First-principles data

At the GAM level, Sr2RhFeSi2 [P-4m2] shows a density of states within about 0.2 eV of the Fermi level of 0.717 states/eV per atom.
At the DFT (PBEsol) level, CaMg$_3$Ge$_8$O$_{20}$ [Pm] shows an onset of strong absorption (10 per μm) of 4.411 eV, a reflectance at 589 nm of 11.80 %, a refractive index at 589 nm of 2.046, an extinction coefficient at 589 nm of 0.000, a refractive index at 193 nm of 2.220 and an extinction coefficient at 193 nm of 0.556.
According to DFT (PBEsol), Pb4ZnSeTe4 [Cm] (remark: without LO-TO splitting) has a highest zone-center phonon of 153 cm⁻¹.
According to DFT-LDA, intermetallic MnPd$_3$Au$_4$ [Immm] (remark: doubtful: it includes the strain energy of another functional's geometry) has a formation energy of -0.1 eV per atom.
At the PET-OMat-S (machine-learned potential) level, intermetallic SrAg$_5$ [F$\bar{4}$3m] shows a longitudinal speed of sound in a polycrystal of 3.093 km/s, a transverse speed of sound in a polycrystal of 1.344 km/s and an elastic Debye temperature of 162.6 K.
At the r2SCAN meta-GGA level, CaGa4O7 [C2/c] (+1.6% uniaxial strain along [100]) shows an energy relative to the unstrained cell of 1.045 meV/atom and a uniaxial stress, positive in tension of 1.591 GPa.
According to MACE-MPA-0+D3(BJ) (machine-learned potential), O3PbPt [No. 63] has a bulk modulus of 103 GPa.
At the N12-SX level, Y2TaN3O [Immm] (at 5 GPa) shows a calculated band gap of 1.3 eV.
According to HSE06 hybrid DFT, CsGeO6Cl [P312] (+1.6% uniaxial strain along [11-20]) has a calculated band gap of 4.1 eV.
According to HSE06+D3(BJ), C10H6O6 [C2/c] (at 4.5 GPa) (remark: without LO-TO splitting) has a highest zone-center phonon of 3367 cm⁻¹.
At the r2SCAN meta-GGA level, intermetallic CeNi [Pm$\bar{3}$m] shows a volume of 19 Å³ per atom.
According to PBEsol+D4+SOC, Sb$_3$Se$_4$ [P6$_3$/m] has a density of states within about 0.4 eV of the Fermi level of 0.436 states/eV per atom.
According to PET-OMat-S (machine-learned potential), intermetallic Mn$_2$Li$_5$Ga [Pbam] has a shear modulus (Hill average) of 14.50 GPa, a Young's modulus (Hill average) of 36.84 GPa, a Poisson's ratio (Hill average) of 0.270, a longitudinal speed of sound in a polycrystal of 4.095 km/s, a transverse speed of sound in a polycrystal of 2.297 km/s and an elastic Debye temperature of 300.9 K.
According to r2SCAN meta-GGA, W$_2$Si$_3$C$_5$ [Imm2] has a longest distance from C to its first shell of neighbours of 2.180 Å.
At the r2SCAN meta-GGA level, Hg3CdS2Se2 [Cmm2] shows a density of 7.015 g/cm³, a mean distance to the nearest neighbour of 2.592 Å, a lattice constant a of 8.547 Å, a lattice constant b of 8.557 Å, a lattice constant c of 6.061 Å and a mean distance from the Cd site to its 4 nearest neighbours of 2.606 Å.
At the DFT (PBEsol) level, Ba3CaGe2O8 [P-3m1] (remark: doubtful) shows a hole mass (harmonic mean over directions) of 2.938 m_e.
According to r2SCAN meta-GGA, BaZrAs2 [P63/mmc] (-1% biaxial strain in the (10-10) plane) has a density of states within about 0.2 eV of the Fermi level of 0.151 states/eV per atom, an energy relative to the unstrained cell of 2.257 meV/atom and a mean in-plane stress, positive in tension of -1.306 GPa.
At the MACE-MPA-0 (machine-learned potential) level, intermetallic FeMn [R$\bar{3}$m] (remark: not the ground state) shows an energy relative to the Pmma structure of 72.51 meV/atom.
According to r2SCAN meta-GGA, hafnium ruthenium germanide (Hf$_3$Ru$_4$Ge$_4$) [Immm] has a density of 11.44 g/cm³, a mean distance to the nearest neighbour of 2.534 Å, a lattice constant a of 3.875 Å, a lattice constant b of 6.975 Å, a lattice constant c of 13.22 Å and a mean distance from the Ru site to its 10 nearest neighbours of 2.729 Å.
According to r2SCAN meta-GGA, CaCrRh2 [P4/mmm] has a bulk modulus of 115 GPa.
According to r²SCAN+SOC, scandium vanadium tantalum oxide (ScVTa$_2$O$_8$) [P2] has a largest spin moment on one atom of 1.826 μB and a largest orbital moment on one atom, in size of 0.040 μB.
At the PBEsol+DMFT level, strontium ruthenium selenide (Sr$_3$Ru$_2$Se$_7$) [I4/mmm] shows a largest lasting moment of a d shell in the paramagnet of 0.326 μB, a largest instantaneous moment of a d shell of 1.530 μB and a mass enhancement of the quasiparticles of 1.205.
At the PET-OMat-S (machine-learned potential) level, beryllium cadmium mercury selenide (BeCdHgSe$_3$) [P3m1] (under biaxial strain of -0.5% in the (0001) plane) shows an energy relative to the unstrained cell of 0.314 meV/atom and a mean in-plane stress, positive in tension of -0.392 GPa.
At the MACE-MPA-0 (machine-learned potential) level, intermetallic Y$_2$Pt$_3$PdGa$_2$ [P3m1] shows a shear modulus (Hill average) of 46.23 GPa, a Young's modulus (Hill average) of 122.4 GPa, an elastic constant C11 of 183.4 GPa, an elastic constant C12 of 106.3 GPa, an elastic constant C13 of 70.54 GPa and an elastic constant C33 of 184.6 GPa.